First-principles data

formula; space group; system; theory; remark; result
Ta4N5; No. 87; Cu substitutional on N, most favorable crystallographically distinct site, rich conditions limited only by the pure elements or spontaneous vacancies, no other intermetallics or compounds included; PBEsol on r²SCAN geometries; not checked against measurements; "E_sol(Cu), Ta-rich, μ_Cu = E_bulk(Cu) 1.43 eV; E_sol(Cu), N-rich, μ_Cu = E_bulk(Cu) 3.70 eV"
single Ge atom inserted into an amorphous SiN:H network with 20 at.% H; -; defect charge +2, E_F at mid-gap, mean over cells (lowest-energy site in each); DD-PBE0 on r²SCAN geometries; "not checked against measurements; the glass is a bond-switching model; the guest binds to a flaw of the glass in some cells"; solution energy referenced to the isolated Ge atom -0.93 eV
Al; No. 225; vacancy-trapped oxygen, relative to the vacancy-free host, O adjacent to 3 Al, H2O as O source and H2 as by-product; PBEsol on rescaled r²SCAN geometries; not checked against measurements; "heat of solution without zero-point correction -0.16 eV; heat of solution with the ZPE correction calculated in r2SCAN -0.37 eV"
Ta2N; P-31m; F trapped at a vacancy of Ta, F next to 3 Ta and 3 N, including the vacancy's formation, F taken from F2 gas, removed Ta referred to the pure element; r²SCAN+rVV10 on rescaled r²SCAN geometries; not checked against measurements; "heat of solution without zero-point correction -0.43 eV; heat of solution with the ZPE correction calculated in r2SCAN -0.39 eV"
Ti2N; No. 136; Li substitutional on Ti; PBEsol on r²SCAN geometries; not checked against measurements; dissolution energy of Li with elemental bulk Li and Ti as reference states 2.14 eV
hydrogen-containing amorphous carbon (36 at.% H, cell formula C96H54); -; one HCl molecule, most stable location in one simulation box, center-to-nearest-atom distance in undisturbed glass: 2.72 Å, shortest H···H contact: 2.26 Å; r²SCAN on r²SCAN+rVV10 geometries; "not checked against measurements; the glass is a bond-switching model; for the intact gas, which may also react with the glass"; ΔE_sol (free gas → dissolved state, negative if exothermic) -0.19 eV
Nb4N3; No. 139; W substitutional on Nb, most favorable crystallographically distinct site; PBEsol on r²SCAN geometries; not checked against measurements; dissolution energy of W with elemental bulk W and Nb as reference states 1.31 eV
TaSi2; No. 180; Pt substitutional on Ta, chemical-potential range limited by precipitation of the pure elements or by vacancies forming spontaneously, without other compounds as competing phases; optB86b-vdW on r²SCAN geometries; not checked against measurements; "E_sol(Pt), Ta-rich, μ_Pt = E_bulk(Pt) 1.83 eV; E_sol(Pt), Si-rich, μ_Pt = E_bulk(Pt) 0.47 eV"
MoC; P-6m2; Al on Mo's site, rich limits set by the pure elements or spontaneous vacancies, ignoring other compounds; r2SCAN meta-GGA; not checked against measurements; "E_sol(Al), Mo-rich, μ_Al = E_bulk(Al) 2.87 eV; E_sol(Al), C-rich, μ_Al = E_bulk(Al) 2.45 eV"
MoP; P-6m2; Al on P's site, rich limits set by the pure elements or spontaneous vacancies, ignoring other compounds; PBEsol on r²SCAN geometries; not checked against measurements; "E_sol(Al), Mo-rich, μ_Al = E_bulk(Al) 0.31 eV; E_sol(Al), P-rich, μ_Al = E_bulk(Al) 1.83 eV"
Al interstitial in a-LaAlO3; -; defect charge +1, E_F at mid-gap, mean over cells (lowest-energy site in each); DD-PBE0 on r²SCAN geometries; "not checked against measurements; a learned potential made the glass"; solution energy referenced to the isolated Al atom -3.95 eV
an extra Ru atom in amorphous SiOCN with 11% H; -; charge +2, Fermi level at mid-gap, mean over cells' lowest sites; r2SCAN meta-GGA; "not checked against measurements; the glass is a bond-switching model"; "solution energy relative to bulk Ru 6.25 eV; solution energy referenced to the isolated Ru atom -0.02 eV"
Ni3Si; No. 221; one B atom captured by the Si monovacancy, B uptake from B2H6 with H2 evolution, at a site bordered by 12 Ni, counting the cost of creating the vacancy by moving one Si to its elemental phase; RPBE on rescaled r²SCAN geometries; not checked against measurements; "heat of solution without zero-point correction 2.49 eV; heat of solution with the ZPE correction calculated in r2SCAN 2.11 eV"
phosphosilicate glass with one P to eight Si (modelled as Si32P4O74); -; one Xe atom, at one cell's lowest site, centred 3.25 Å from the nearest atom of the undisturbed glass, closest contact Xe to O 3.32 Å; rev-vdW-DF2 on r²SCAN+rVV10 geometries; "not checked against measurements; the glass is a bond-switching model"; ΔE_sol (free gas → dissolved state, negative if exothermic) -0.28 eV
Zr; P63/mmc; N trapped at a vacancy, N next to 5 Zr, including the vacancy's formation, N taken from NH3 with release of H2; r²SCAN+rVV10 on rescaled r²SCAN geometries; "not checked against measurements; a site further from the vacancy may bind it more"; "heat of solution without zero-point correction -0.35 eV; heat of solution with the ZPE correction calculated in r2SCAN -0.79 eV"
AlRh; No. 221; interstitial N, most stable configuration, N chemical potential from NH3 (reactant) and H2 (product); RPBE on rescaled r²SCAN geometries; not checked against measurements; "heat of solution without zero-point correction 3.88 eV; heat of solution with the ZPE correction calculated in r2SCAN 3.47 eV"
interstitial Tl atom in OSG (SiCOH) with two methyl groups per three Si atoms; -; total cell charge 0, mean over cells of the lowest-energy site; r2SCAN meta-GGA; "not checked against measurements; the glass is a bond-switching model"; "solution energy relative to bulk Tl 1.81 eV; solution energy referenced to the isolated Tl atom -0.27 eV"
extra Sr atom in FSG dielectric (SiOF) (7% F); -; defect charge +2, E_F at mid-gap, mean over cells (lowest-energy site in each); DD-PBE0 on r²SCAN geometries; "not checked against measurements; the glass is a bond-switching model"; solution energy referenced to the isolated Sr atom -5.16 eV
Na interstitial in a-Al3O3N; -; defect charge +1, E_F at mid-gap, mean over cells (lowest-energy site in each); r2SCAN meta-GGA; "not checked against measurements; a learned potential made the glass; the glass settled further in some cells"; "solution energy relative to bulk Na -0.95 eV; solution energy referenced to the isolated Na atom -2.03 eV"
an extra Ca atom in amorphous SiOₓ with x = 1.5; -; charge +2, Fermi level at mid-gap, mean over cells' lowest sites; r2SCAN meta-GGA; "not checked against measurements; the glass is a bond-switching model; the glass settled further in some cells"; "solution energy relative to bulk Ca -0.31 eV; solution energy referenced to the isolated Ca atom -2.42 eV"
Ru2Al3; I4/mmm; F trapped at a vacancy of Ru, F next to 5 Al, including the vacancy's formation, F taken from HF with release of H2, removed Ru referred to the pure element; r2SCAN meta-GGA; not checked against measurements; "heat of solution without zero-point correction 2.05 eV; ZPE-corrected solution energy 1.97 eV"
ZrC; Fm-3m; interstitial Cu; PBEsol on r²SCAN geometries; not checked against measurements; solution energy of Cu relative to bulk Cu 4.93 eV
isolated Al atom dissolved interstitially in an amorphous Si-rich SiN:H dielectric (H atomic fraction 13%); -; defect charge +1, E_F at mid-gap, mean over cells (lowest-energy site in each); r²SCAN+rVV10 on r²SCAN geometries; "not checked against measurements; the glass is a bond-switching model"; "solution energy relative to bulk Al 0.17 eV; solution energy referenced to the isolated Al atom -3.56 eV"
an extra Si atom in amorphous Cu50Ta50; -; relaxed from the largest voids, mean over sites; PBEsol on r²SCAN geometries; "not checked against measurements; a learned potential made the glass"; solution energy relative to bulk Si -0.80 eV